DFT results

| crystal | case | theory | remark | energy change on reactive adsorption of the gas-phase molecule (negative if exothermic) [eV] |
|---|---|---|---|---|
| SiH₄ on clean Si(100)-p(2×2) with buckled dimers | coverage 0.85 per nm², reacted: split into SiH3 (on Si) and H (on Si), 1 Si-H bond opened | HSE06-D3//r2SCAN+rVV10 | the same calculation in r2SCAN+rVV10 missed its lab check; other products may be lower | -1.99 |
| H₂S on a distorted clean cubic TaN(100) surface | coverage 0.65 per nm², reacted: split into SH (on Ta) and H (on Ta), 1 S-H bond opened | r2SCAN+rVV10 | this method missed its lab check; the thin slab distorts; the surface is metastable, as it has a lower form; other products may be lower | -2.66 |
| Mo(NMe2)4 adsorbed on bare W(110) | coverage 0.88 per nm², reacted: split into MoC8H22N4 (on W) and 2 × H (on W), 3 C-H bonds opened and 1 Mo-H bond formed | vdW-DF2 | the same calculation in r2SCAN+rVV10 missed its lab check; other products may be lower | -3.22 |
| GaMe3 adsorbed on bare NiSi(010), in the setting Pnma, whose b is the shortest axis | coverage 0.89 per nm², reacted: split into GaCH3 (on Ni and Si) and 2 × CH3 (on Si), 2 Ga-C bonds opened | r2SCAN+rVV10 | not checked against measurements; the thin slab distorts; the surface is metastable, as it has a lower form; other products may be lower | -2.81 |
| ethanethiol (EtSH) on the bare (110) facet of RuAl | coverage 1.00 per nm², reacted: split into C2H5S (on Ru) and H (on Ru), 1 S-H bond opened | vdW-DF2 | the same calculation in r2SCAN+rVV10 missed its lab check; other products may be lower | -1.90 |
| AlMe2Cl adsorbed on bare β-Ga2O3(010) | coverage 0.73 per nm², reacted: split into AlCH3Cl (on Ga and O) and CH3 (on Ga), 1 Al-C bond opened | ωB97M-V//r2SCAN+rVV10 | not checked against measurements; counts from the monomer, though the vapour can be largely dimers; the surface is metastable, as it has a lower form; other products may be lower | -5.17 |
| MeSH adsorbed on bare RuO2(110) | coverage 0.85 per nm², reacted: split into CH3S (on Ru) and H (on O), 1 S-H bond opened | rev-vdW-DF2 | the same calculation in r2SCAN+rVV10 missed its lab check; other products may be lower | -2.26 |
| 1,3-dimethylimidazol-2-ylidene adsorbed on α-cristobalite SiO2(101) with 4.9 single silanols per nm² | coverage 0.61 per nm², reacted: C5H9N2 (with H from the surface, unbound) | rev-vdW-DF2//r2SCAN+rVV10 | the same calculation in r2SCAN+rVV10 missed its lab check | -1.75 |
| HCl adsorbed on bare Mo(110) | coverage 0.89 per nm², reacted: split into Cl (on Mo) and H (on Mo), 1 Cl-H bond opened | r2SCAN+rVV10 | this method missed its lab check; other products may be lower | -3.11 |
| BuSH adsorbed on hydroxylated monoclinic ZrO2(-111), with 4.5 bridging OH per nm² | coverage 0.75 per nm², reacted: split into C4H9S (on Zr) and H (on O), 1 S-H bond opened | RPBE-D3//r2SCAN+rVV10 | not checked against measurements; other products may be lower | -1.15 |
| SiMeCl3 adsorbed on amorphous HfO2 with 6.7 OH per nm² | coverage 0.84 per nm², reacted: split into SiCH3Cl2 (on O) and Cl (on Hf), 1 Si-Cl bond opened | rev-vdW-DF2//r2SCAN+rVV10 | not checked against measurements; one small patch, and a learned potential made the glass; other products may be lower | -1.70 |
| ClF₃ on pristine rutile-type TiO₂(110) | coverage 0.87 per nm², reacted: split into F2Cl (on O) and F (on Ti), 1 Cl-F bond opened | ωB97M-V//r2SCAN+rVV10 | not checked against measurements; depends on the slab's thickness; other products may be lower | -1.84 |
| adsorbed HCl on clean AlN(101̄0) | coverage 1.08 per nm², reacted: split into Cl (on Al) and H (on N), 1 Cl-H bond opened | r2SCAN+rVV10 | not checked against measurements | -3.50 |
| AlMe3 adsorbed on Si0.5Ge0.5(100)-(2×1), with one H on each dimer atom | coverage 0.82 per nm², reacted: split into AlC2H6 (on Ge) and CH3 (on Si), 1 Al-C bond opened | HSE06-D3//r2SCAN+rVV10 | not checked against measurements; one random arrangement of the alloy; counts from the monomer, though the vapour can be largely dimers; other products may be lower | -1.12 |
| PCl3 adsorbed on hydroxylated α-Al2O3(0001), with 15.3 bridging OH per nm² | coverage 0.73 per nm², reacted: split into PCl2 (on O) and HCl (with H from the surface, unbound), 1 P-Cl bond opened | rev-vdW-DF2//r2SCAN+rVV10 | not checked against measurements; other products may be lower | -0.98 |
| HCl adsorbed on hydroxylated wurtzite ZnO(0001), with 5.6 bridging OH per nm² | coverage 0.92 per nm², reacted: split into Cl (on Zn) and H (on O), 1 Cl-H bond opened | r2SCAN+rVV10 | not checked against measurements; the slab has an unscreened polarization field | -2.40 |